According to DFT-r2SCAN, Ge on Al's site next to interstitial N in wurtzite AlN (P63mc) (charge 0) (remark: such values missed their lab check) has an initial-state N 1s binding-energy shift from the perfect crystal (one atom 0.9 Å from the defect's centre) of 0.88 eV, an initial-state N 1s binding-energy shift from the perfect crystal (one atom 2.0 Å from the defect's centre) of 0.41 eV, an initial-state N 1s binding-energy shift from the perfect crystal (one atom 2.1 Å from the defect's centre) of 0.21 eV, an initial-state N 1s binding-energy shift from the perfect crystal (mean over 2 atoms 2.3 Å from the defect's centre) of 0.97 eV, an initial-state N 1s binding-energy shift from the perfect crystal (mean over 2 atoms 3.2 Å from the defect's centre) of -0.38 eV and an initial-state N 1s binding-energy shift from the perfect crystal (mean over 2 atoms 4.4 Å from the defect's centre) of -0.35 eV.
According to DFT-r2SCAN, the germanium–carbon complex (Ge_Si–C_Si) in β-Si3N4 (net charge 0 e) (remark: such values missed their lab check) has an initial-state N 1s binding-energy shift from the perfect crystal (one atom 0.9 Å from the defect's centre) of 0.89 eV, an initial-state N 1s binding-energy shift from the perfect crystal (one atom 1.8 Å from the defect's centre) of 0.79 eV, an initial-state N 1s binding-energy shift from the perfect crystal (mean over 2 atoms 2.5 Å from the defect's centre) of 0.07 eV, an initial-state Si 2p binding-energy shift from the perfect crystal (one atom 2.6 Å from the defect's centre) of 0.08 eV, an initial-state N 1s binding-energy shift from the perfect crystal (mean over 2 atoms 2.6 Å from the defect's centre) of 0.70 eV and an initial-state Si 2p binding-energy shift from the perfect crystal (mean over 2 atoms 3.0 Å from the defect's centre) of 0.14 eV.